Crystal  Space group  Method  Remark  Average distance between Cd and its 12 nearest neighbours [Å]
Al6 Cd1 W3 Zn2  Fmmm  r²SCAN  -  2.803
Cd2 Fe9 Zn1  Cmmm  GGA-PBEsol  doubtful  2.694